## Na2CdSnS4 (C2)
BEEF-vdW results
mean atomic volume: 27.9 Å³/atom